Simulation summary

Crystal & Case & Theory & Remark & ¹⁷O quadrupolar coupling constant C_Q [MHz] \\
\hline
a-InGaZnO4 & O atom (bonded to 2 In and 1 Ga; 2.61 Å from the defect) at interstitial H (charge +1; as a hydroxyl; nearest metals Ga at 2.5 Å, In at 2.6 Å, In at 2.8 Å, Zn at 2.8 Å and Ga at 2.8 Å) & LAK on r2SCAN geometries & such values missed their lab check; a learned potential made the glass & 4.81 \\